DFT results

Ba3Y2O5Cl2 (space group I4/mmm, No. 139) was studied in r²SCAN, where its Pugh's ductility index (B/G) equals 2.07, its longitudinal acoustic velocity equals 4.83 km/s, its sound velocity v_T (shear mode) equals 2.62 km/s, its average sound velocity equals 2.92 km/s, its Debye characteristic temperature equals 319 K and its κ_L,min equals 0.75 W/m-K.
CaSn4Se5 (space group Immm, No. 71) was studied in r2SCAN+rVV10, where its Pugh's ductility index (B/G) equals 1.72, its longitudinal acoustic velocity equals 4.10 km/s, its sound velocity v_T (shear mode) equals 2.34 km/s, its average sound velocity equals 2.60 km/s, its Debye characteristic temperature equals 259 K and its κ_L,min equals 0.54 W/m-K.
BaFeN2 (space group Cmce, No. 64) was studied in r²SCAN, where its Pugh's ductility index (B/G) equals 3.55, its longitudinal acoustic velocity equals 4.57 km/s, its sound velocity v_T (shear mode) equals 2.07 km/s, its average sound velocity equals 2.33 km/s, its Debye characteristic temperature equals 277 K and its κ_L,min equals 0.77 W/m-K.
Within r²SCAN, AgTi4Se8 (space group R-3m, No. 166) (remark: metallic, and in good metals electrons carry most of the heat) is found to have a Pugh's ductility index (B/G) of 2.40, a longitudinal acoustic velocity of 3.42 km/s, a sound velocity v_T (shear mode) of 1.77 km/s, an average sound velocity of 1.98 km/s, a Debye characteristic temperature of 206 K and a κ_L,min of 0.47 W/m-K.
Ta3VIr4 (space group P2/m, No. 10) was studied in r²SCAN (remark: metallic, and in good metals electrons carry most of the heat), where its Pugh's ductility index (B/G) equals 2.38, its longitudinal acoustic velocity equals 4.96 km/s, its sound velocity v_T (shear mode) equals 2.57 km/s, its average sound velocity equals 2.88 km/s, its Debye characteristic temperature equals 345 K and its κ_L,min equals 0.91 W/m-K.
HgIn4As4Se (space group R3m) was studied in r2SCAN+rVV10, where its Pugh's ductility index (B/G) equals 2.33, its longitudinal acoustic velocity equals 3.88 km/s, its sound velocity v_T (shear mode) equals 2.03 km/s, its average sound velocity equals 2.27 km/s, its Debye characteristic temperature equals 222 K and its κ_L,min equals 0.48 W/m-K.
Within r²SCAN, SrY2Si3O10 (space group P-1, No. 2) is found to have a Pugh's ductility index (B/G) of 1.95, a longitudinal acoustic velocity of 6.34 km/s, a sound velocity v_T (shear mode) of 3.50 km/s, an average sound velocity of 3.90 km/s, a Debye characteristic temperature of 496 K and a κ_L,min of 1.4 W/m-K.
Within r²SCAN, Mn7Co (space group Im-3m, No. 229) (remark: metallic, and in good metals electrons carry most of the heat) is found to have a Pugh's ductility index (B/G) of 1.54, a longitudinal acoustic velocity of 5.02 km/s, a sound velocity v_T (shear mode) of 2.97 km/s, an average sound velocity of 3.29 km/s, a Debye characteristic temperature of 407 K and a κ_L,min of 1.1 W/m-K.
Zn2WMoN4 (space group P-6m2, No. 187) was studied in r²SCAN, where its Pugh's ductility index (B/G) equals 2.29, its longitudinal acoustic velocity equals 6.72 km/s, its sound velocity v_T (shear mode) equals 3.53 km/s, its average sound velocity equals 3.95 km/s, its Debye characteristic temperature equals 549 K and its κ_L,min equals 1.7 W/m-K.
MnF5 (space group P2_1, No. 4) was studied in r2SCAN+U+rVV10, where its Pugh's ductility index (B/G) equals 1.36, its longitudinal acoustic velocity equals 3.00 km/s, its sound velocity v_T (shear mode) equals 1.83 km/s, its average sound velocity equals 2.02 km/s, its Debye characteristic temperature equals 261 K and its κ_L,min equals 0.70 W/m-K.
Y8Pt3Te4Se (space group R-3m, No. 166) was studied in r2SCAN+rVV10 (remark: metallic, and in good metals electrons carry most of the heat), where its Pugh's ductility index (B/G) equals 2.17, its longitudinal acoustic velocity equals 3.95 km/s, its sound velocity v_T (shear mode) equals 2.11 km/s, its average sound velocity equals 2.36 km/s, its Debye characteristic temperature equals 234 K and its κ_L,min equals 0.51 W/m-K.
Within r²SCAN, Cr3Mn2Ga2 (space group R-3m, No. 166) (remark: metallic, and in good metals electrons carry most of the heat) is found to have a Pugh's ductility index (B/G) of 1.77, a longitudinal acoustic velocity of 4.87 km/s, a sound velocity v_T (shear mode) of 2.77 km/s, an average sound velocity of 3.08 km/s, a Debye characteristic temperature of 379 K and a κ_L,min of 0.99 W/m-K.
BaSr4Fe5O15 (space group P4/mmm, No. 123) was studied in r2SCAN+U (remark: metallic, and in good metals electrons carry most of the heat), where its Pugh's ductility index (B/G) equals 1.61, its longitudinal acoustic velocity equals 7.16 km/s, its sound velocity v_T (shear mode) equals 4.18 km/s, its average sound velocity equals 4.63 km/s, its Debye characteristic temperature equals 609 K and its κ_L,min equals 1.7 W/m-K.
LaRh3In2 (space group P6/mmm) was studied in r²SCAN (remark: metallic, and in good metals electrons carry most of the heat), where its Pugh's ductility index (B/G) equals 2.28, its longitudinal acoustic velocity equals 4.65 km/s, its sound velocity v_T (shear mode) equals 2.45 km/s, its average sound velocity equals 2.74 km/s, its Debye characteristic temperature equals 297 K and its κ_L,min equals 0.70 W/m-K.
Pr3Os (space group Pnma, No. 62) was studied in r²SCAN (remark: metallic, and in good metals electrons carry most of the heat), where its Pugh's ductility index (B/G) equals 2.67, its longitudinal acoustic velocity equals 2.97 km/s, its sound velocity v_T (shear mode) equals 1.48 km/s, its average sound velocity equals 1.66 km/s, its Debye characteristic temperature equals 159 K and its κ_L,min equals 0.34 W/m-K.
Co2ZnAl3 (space group P4/mmm) was studied in r²SCAN (remark: metallic, and in good metals electrons carry most of the heat), where its Pugh's ductility index (B/G) equals 1.69, its longitudinal acoustic velocity equals 6.56 km/s, its sound velocity v_T (shear mode) equals 3.78 km/s, its average sound velocity equals 4.19 km/s, its Debye characteristic temperature equals 538 K and its κ_L,min equals 1.5 W/m-K.
Within r²SCAN, Ir3Ga (space group I4/mmm, No. 139) (remark: metallic, and in good metals electrons carry most of the heat) is found to have a Pugh's ductility index (B/G) of 2.31, a longitudinal acoustic velocity of 5.03 km/s, a sound velocity v_T (shear mode) of 2.63 km/s, an average sound velocity of 2.95 km/s, a Debye characteristic temperature of 363 K and a κ_L,min of 0.98 W/m-K.
AgZn3 (space group Cmcm, No. 63) was studied in r²SCAN (remark: metallic, and in good metals electrons carry most of the heat), where its Pugh's ductility index (B/G) equals 2.33, its longitudinal acoustic velocity equals 4.31 km/s, its sound velocity v_T (shear mode) equals 2.25 km/s, its average sound velocity equals 2.52 km/s, its Debye characteristic temperature equals 305 K and its κ_L,min equals 0.81 W/m-K.
Ba6Ag5Sn (space group Immm, No. 71) was studied in r²SCAN (remark: metallic, and in good metals electrons carry most of the heat), where its Pugh's ductility index (B/G) equals 1.99, its longitudinal acoustic velocity equals 2.67 km/s, its sound velocity v_T (shear mode) equals 1.47 km/s, its average sound velocity equals 1.63 km/s, its Debye characteristic temperature equals 149 K and its κ_L,min equals 0.29 W/m-K.
Within r²SCAN, Sr5Ga6O14 (space group P2_1/c, No. 14) is found to have a Pugh's ductility index (B/G) of 2.59, a longitudinal acoustic velocity of 5.46 km/s, a sound velocity v_T (shear mode) of 2.76 km/s, an average sound velocity of 3.09 km/s, a Debye characteristic temperature of 377 K and a κ_L,min of 1.0 W/m-K.
Within r²SCAN, Ca2IrGa2 (space group C2/m, No. 12) (remark: metallic, and in good metals electrons carry most of the heat) is found to have a Pugh's ductility index (B/G) of 1.99, a longitudinal acoustic velocity of 3.98 km/s, a sound velocity v_T (shear mode) of 2.18 km/s, an average sound velocity of 2.43 km/s, a Debye characteristic temperature of 258 K and a κ_L,min of 0.59 W/m-K.
MnAl2WO8 (space group Cmmm, No. 65) was studied in r2SCAN+U, where its Pugh's ductility index (B/G) equals 1.67, its longitudinal acoustic velocity equals 8.19 km/s, its sound velocity v_T (shear mode) equals 4.72 km/s, its average sound velocity equals 5.24 km/s, its Debye characteristic temperature equals 734 K and its κ_L,min equals 2.2 W/m-K.
Within r2SCAN+rVV10, Y8Sb4AsSe3 (space group R-3m) (remark: metallic, and in good metals electrons carry most of the heat) is found to have a Pugh's ductility index (B/G) of 1.58, a longitudinal acoustic velocity of 4.82 km/s, a sound velocity v_T (shear mode) of 2.83 km/s, an average sound velocity of 3.13 km/s, a Debye characteristic temperature of 312 K and a κ_L,min of 0.65 W/m-K.
Within r²SCAN, Pd6CuSn (space group P4/mmm, No. 123) (remark: metallic, and in good metals electrons carry most of the heat) is found to have a Pugh's ductility index (B/G) of 4.46, a longitudinal acoustic velocity of 4.44 km/s, a sound velocity v_T (shear mode) of 1.85 km/s, an average sound velocity of 2.09 km/s, a Debye characteristic temperature of 252 K and a κ_L,min of 0.74 W/m-K.
Within r²SCAN, Ta2FeIr9 (space group P4/mmm) (remark: metallic, and in good metals electrons carry most of the heat) is found to have a Pugh's ductility index (B/G) of 1.67, a longitudinal acoustic velocity of 5.41 km/s, a sound velocity v_T (shear mode) of 3.12 km/s, an average sound velocity of 3.46 km/s, a Debye characteristic temperature of 423 K and a κ_L,min of 1.1 W/m-K.
Within r²SCAN, Mg5Pt6Cu (space group Immm) (remark: metallic, and in good metals electrons carry most of the heat) is found to have a Pugh's ductility index (B/G) of 2.35, a longitudinal acoustic velocity of 4.32 km/s, a sound velocity v_T (shear mode) of 2.25 km/s, an average sound velocity of 2.52 km/s, a Debye characteristic temperature of 303 K and a κ_L,min of 0.80 W/m-K.
Ta4W3Ir (space group Pmmm, No. 47) was studied in r²SCAN (remark: metallic, and in good metals electrons carry most of the heat), where its Pugh's ductility index (B/G) equals 2.46, its longitudinal acoustic velocity equals 4.75 km/s, its sound velocity v_T (shear mode) equals 2.44 km/s, its average sound velocity equals 2.73 km/s, its Debye characteristic temperature equals 319 K and its κ_L,min equals 0.82 W/m-K.
Pt7InSi2 (space group I4/mmm, No. 139) was studied in r²SCAN (remark: metallic, and in good metals electrons carry most of the heat), where its Pugh's ductility index (B/G) equals 3.21, its longitudinal acoustic velocity equals 4.41 km/s, its sound velocity v_T (shear mode) equals 2.07 km/s, its average sound velocity equals 2.33 km/s, its Debye characteristic temperature equals 277 K and its κ_L,min equals 0.76 W/m-K.
Within r2SCAN+rVV10, BiRuO5 (space group P1, No. 1) is found to have a Pugh's ductility index (B/G) of 2.06, a longitudinal acoustic velocity of 2.79 km/s, a sound velocity v_T (shear mode) of 1.52 km/s, an average sound velocity of 1.69 km/s, a Debye characteristic temperature of 201 K and a κ_L,min of 0.52 W/m-K.
Within r²SCAN, LaNi3CuZn (space group P2/m, No. 10) (remark: metallic, and in good metals electrons carry most of the heat) is found to have a Pugh's ductility index (B/G) of 2.38, a longitudinal acoustic velocity of 4.84 km/s, a sound velocity v_T (shear mode) of 2.51 km/s, an average sound velocity of 2.81 km/s, a Debye characteristic temperature of 341 K and a κ_L,min of 0.91 W/m-K.
SrMn(BO3)2 (space group R-3) was studied in r2SCAN+U, where its Pugh's ductility index (B/G) equals 2.15, its longitudinal acoustic velocity equals 7.15 km/s, its sound velocity v_T (shear mode) equals 3.83 km/s, its average sound velocity equals 4.28 km/s, its Debye characteristic temperature equals 575 K and its κ_L,min equals 1.7 W/m-K.
Mg6IrBi2 (space group P-62m, No. 189) was studied in r²SCAN (remark: metallic, and in good metals electrons carry most of the heat), where its Pugh's ductility index (B/G) equals 5.40, its longitudinal acoustic velocity equals 3.18 km/s, its sound velocity v_T (shear mode) equals 1.22 km/s, its average sound velocity equals 1.39 km/s, its Debye characteristic temperature equals 146 K and its κ_L,min equals 0.39 W/m-K.